Cs2WI2Cl4 (space group I4/mmm, tetragonal) | r2SCAN+U+rVV10 | Cs 5p electron count per atom (filled states) 6.0 | centroid of the occupied Cs 5p PDOS (E_VBM = 0) -7.15 eV | W 5d electron count per atom (filled states) 4.3 | I 5p electron count per atom (filled states) 5.4 | centroid of the occupied I 5p PDOS (E_VBM = 0) -1.05 eV | Cl 3p electron count per atom (filled states) 5.5
lanthanum chloromolybdate (space group C2/m, monoclinic) | r²SCAN | La 5d electron count per atom (filled states) 1.1 | centroid of the occupied La 5d PDOS (E_VBM = 0) -2.77 eV | La 4f electron count per atom (filled states) 0.2 | centroid of the occupied La 4f PDOS (E_VBM = 0) -1.84 eV | Mo 4d electron count per atom (filled states) 3.4 | centroid of the occupied Mo 4d PDOS (E_VBM = 0) -4.25 eV
CaMnPdAs2 (space group I-4m2, tetragonal) | r²SCAN | As 4p electron count per atom (filled states) 4.1 | mean energy of the filled arsenic 4p states measured from the Fermi level -3.83 eV
Li2CeBr6 (space group P-31m, trigonal) | r2SCAN+rVV10 | Ce 5d electron count per atom (filled states) 2.0 | Ce 4f electron count per atom (filled states) 1.0 | centroid of the occupied Ce 4f PDOS (E_VBM = 0) -0.57 eV | Br 4p electron count per atom (filled states) 5.4 | centroid of the occupied Br 4p PDOS (E_VBM = 0) -1.12 eV
WSb2S (space group C2/m, monoclinic) | r²SCAN | S 3p electron count per atom (filled states) 4.3 | mean energy of the filled sulfur 3p states measured from the Fermi level -4.75 eV
H2Te2O3F4 (space group Fdd2, orthorhombic) | r2SCAN+rVV10 | H 1s electron count per atom (filled states) 0.3 | centroid of the occupied H 1s PDOS (E_VBM = 0) -6.07 eV | Te 5s electron count per atom (filled states) 1.5 | centroid of the occupied Te 5s PDOS (E_VBM = 0) -7.44 eV | Te 5p electron count per atom (filled states) 1.7 | centroid of the occupied Te 5p PDOS (E_VBM = 0) -4.06 eV
CoRhIr (space group P3m1, trigonal) | r²SCAN | Co 3d electron count per atom (filled states) 7.6 | mean energy of the filled cobalt 3d states measured from the Fermi level -2.84 eV | Rh 4d electron count per atom (filled states) 8.2 | mean energy of the filled rhodium 4d states measured from the Fermi level -3.09 eV | Ir 5d electron count per atom (filled states) 7.9 | mean energy of the filled iridium 5d states measured from the Fermi level -3.72 eV
YMg2Al (space group P4/mmm, tetragonal) | r²SCAN | Y 4d electron count per atom (filled states) 2.7 | mean energy of the filled yttrium 4d states measured from the Fermi level -1.34 eV | Al 3p electron count per atom (filled states) 2.9 | mean energy of the filled aluminum 3p states measured from the Fermi level -1.74 eV
Fr2EuH4 (space group I4/mmm, tetragonal) | r2SCAN+rVV10 | Eu 5d electron count per atom (filled states) 1.3 | centroid of the occupied Eu 5d PDOS (E_VBM = 0) -3.92 eV | Eu 4f electron count per atom (filled states) 7.0 | centroid of the occupied Eu 4f PDOS (E_VBM = 0) -0.08 eV | H 1s electron count per atom (filled states) 1.4 | centroid of the occupied H 1s PDOS (E_VBM = 0) -3.46 eV
Ti2Cu2Ga3 (space group Cmcm) | r²SCAN | Ga 4p electron count per atom (filled states) 2.4 | mean energy of the filled gallium 4p states measured from the Fermi level -3.44 eV
CoP2 (space group Pnnm) | r²SCAN | Co 3d electron count per atom (filled states) 7.9 | mean energy of the filled cobalt 3d states measured from the Fermi level -2.46 eV | P 3p electron count per atom (filled states) 3.4 | mean energy of the filled phosphorus 3p states measured from the Fermi level -4.34 eV
NbW4Si10 (space group I4/mmm, tetragonal) | r²SCAN | Nb 4d electron count per atom (filled states) 4.7 | mean energy of the filled niobium 4d states measured from the Fermi level -2.72 eV | W 5d electron count per atom (filled states) 5.4 | mean energy of the filled tungsten 5d states measured from the Fermi level -3.23 eV | Si 3p electron count per atom (filled states) 2.7 | mean energy of the filled silicon 3p states measured from the Fermi level -4.78 eV
SmCuS2 (space group P21/c, monoclinic) | r²SCAN | Sm 5d electron count per atom (filled states) 1.9 | Cu 3d electron count per atom (filled states) 9.7 | centroid of the occupied Cu 3d PDOS (E_VBM = 0) -2.09 eV | S 3p electron count per atom (filled states) 4.8 | centroid of the occupied S 3p PDOS (E_VBM = 0) -3.30 eV
Mg5IrAu (space group P4/mmm, tetragonal) | r²SCAN | Ir 5d electron count per atom (filled states) 8.9 | mean energy of the filled iridium 5d states measured from the Fermi level -2.27 eV | Au 5d electron count per atom (filled states) 9.8 | mean energy of the filled gold 5d states measured from the Fermi level -5.07 eV
HeAs2O3 (space group Fd-3m) | r2SCAN+rVV10 | As 4s electron count per atom (filled states) 1.4 | centroid of the occupied As 4s PDOS (E_VBM = 0) -6.42 eV | As 4p electron count per atom (filled states) 1.7 | centroid of the occupied As 4p PDOS (E_VBM = 0) -3.03 eV | O 2p electron count per atom (filled states) 5.0 | centroid of the occupied O 2p PDOS (E_VBM = 0) -2.73 eV
Sr2EuV2O8 (space group R-3m, rhombohedral) | r²SCAN | O 2p electron count per atom (filled states) 4.9 | centroid of the occupied O 2p PDOS (E_VBM = 0) -5.51 eV
Sc3Ru3Sn2Si (space group P-62m, hexagonal) | r²SCAN | Sc 3d electron count per atom (filled states) 1.9 | mean energy of the filled scandium 3d states measured from the Fermi level -2.32 eV | Ru 4d electron count per atom (filled states) 7.5 | mean energy of the filled ruthenium 4d states measured from the Fermi level -2.49 eV | Sn 5s electron count per atom (filled states) 1.3 | mean energy of the filled tin 5s states measured from the Fermi level -8.19 eV
Ba6Sr2Cu7CoO24 (space group Pmm2) | r²SCAN | Ba 5p electron count per atom (filled states) 5.9 | mean energy of the filled barium 5p states measured from the Fermi level -9.79 eV | Cu 3d electron count per atom (filled states) 9.0 | mean energy of the filled copper 3d states measured from the Fermi level -3.25 eV | Co 3d electron count per atom (filled states) 6.8 | mean energy of the filled cobalt 3d states measured from the Fermi level -4.54 eV
Cs2TcBrCl5 (space group I4mm, tetragonal) | r2SCAN+rVV10 | Cs 5p electron count per atom (filled states) 6.0 | centroid of the occupied Cs 5p PDOS (E_VBM = 0) -6.24 eV | Tc 4d electron count per atom (filled states) 5.1 | centroid of the occupied Tc 4d PDOS (E_VBM = 0) -2.65 eV | Br 4p electron count per atom (filled states) 5.4 | centroid of the occupied Br 4p PDOS (E_VBM = 0) -1.32 eV
InTiIrO6 (space group P42nm, tetragonal) | r²SCAN | Ir 5d electron count per atom (filled states) 6.3 | centroid of the occupied Ir 5d PDOS (E_VBM = 0) -4.10 eV | O 2p electron count per atom (filled states) 4.9 | centroid of the occupied O 2p PDOS (E_VBM = 0) -3.58 eV
LaGaSi (space group P3m1, trigonal) | r²SCAN | Ga 4p electron count per atom (filled states) 2.1 | mean energy of the filled gallium 4p states measured from the Fermi level -3.54 eV | Si 3p electron count per atom (filled states) 2.8 | mean energy of the filled silicon 3p states measured from the Fermi level -3.43 eV
Rb4CePm3S8 (space group R-3m, rhombohedral) | r2SCAN+rVV10 | S 3p electron count per atom (filled states) 4.9 | centroid of the occupied S 3p PDOS (E_VBM = 0) -3.11 eV
NbNi3Ga2 (space group P4/mmm) | r²SCAN | Nb 4d electron count per atom (filled states) 4.3 | mean energy of the filled niobium 4d states measured from the Fermi level -2.46 eV | Ni 3d electron count per atom (filled states) 8.9 | mean energy of the filled nickel 3d states measured from the Fermi level -2.30 eV | Ga 4s electron count per atom (filled states) 1.1 | mean energy of the filled gallium 4s states measured from the Fermi level -7.86 eV
C14H16CoO9 (space group P-1, triclinic) | r2SCAN+rVV10 | Co 3d electron count per atom (filled states) 7.2 | centroid of the occupied Co 3d PDOS (E_VBM = 0) -1.97 eV | H 1s electron count per atom (filled states) 0.6 | centroid of the occupied H 1s PDOS (E_VBM = 0) -7.29 eV | C 2p electron count per atom (filled states) 2.6 | centroid of the occupied C 2p PDOS (E_VBM = 0) -6.05 eV